Task: estimate the MACE-MPA-0 (machine-learned potential) result for AgAu<sub>2</sub>CoIn<sub>2</sub> (P3m1).
Answer: lowest optical phonon at the zone centre (negative if imaginary) 51.18 cm⁻¹

Q: What does r²SCAN+D3(BJ)-ATM give for MgLa<sub>4</sub>Ag<sub>2</sub>Zn (R-3m)?
A: The computed band gap is 0.0 eV.

Task: estimate the DFT-PBEsol result for MoFeIr<sub>2</sub> (P4/mmm).
Answer: density 16.72 g/cm³, mean distance to the nearest neighbour 2.660 Å, lattice constant a 3.763 Å, lattice constant c 3.762 Å and mean distance from the Mo site to its 12 nearest neighbours 2.660 Å

Q: What does DFT-PBEsol give for In<sub>3</sub>B<sub>2</sub>As<sub>2</sub>Sb<sub>3</sub> (R3m)?
A: The density of states within about 0.2 eV of the Fermi level is 0.272 states/eV per atom.

Task: estimate the rVV10 result for RePtS<sub>3</sub>Se (P3m1) (remark: doubtful: the cell is unstable against strain in DFT).
Answer: bulk modulus 48 GPa

Task: estimate the DFT-r2SCAN result for L12 CoNi<sub>3</sub>.
Answer: density 9.160 g/cm³, mean distance to the nearest neighbour 2.470 Å, lattice constant a 3.493 Å and mean distance from the Ni site to its 12 nearest neighbours 2.470 Å

Q: What does MGGAC give for GdNi4In (F-43m)?
A: The density of states within about 0.2 eV of the Fermi level is 0.650 states/eV per atom, the spin polarisation near the Fermi level is 22.35 % and the largest spin moment on one atom is 6.905 μB.

Q: What does r²SCAN+rVV10 give for WSn2S6 (C2/m) (-2% uniaxial strain along [010])?
A: The density of states within about 0.2 eV of the Fermi level is 0.509 states/eV per atom, the energy relative to the unstrained cell is 3.613 meV/atom and the uniaxial stress, positive in tension is -2.438 GPa.